Simulation summary

formula; space group; system; functional; result
orthorhombic barium indium antimonide BaInSb; Pnma; -; r²SCAN+rVV10; bulk modulus B 32 GPa
tetragonal MnCoAl2 intermetallic; P4/mmm; (110) surface; DFT-r2SCAN; electron work function 4.7 eV
(20-21) hexagonal lanthanum platinum silicide La2PtSi3 surface; P6/mmm; -; DFT-r2SCAN; electron work function 3.5 eV
Ba2Ca2Sb2O; I4/mmm; (001) surface; r²SCAN+rVV10; surface energy per unit area 0.4 J/m2